compound; symmetry; functional; distance between the nearest magnesium and palladium atoms [Å]; distance between the nearest cerium and palladium atoms [Å]
CeMgPd; P-62m; r2SCAN meta-GGA; 2.73; 3.08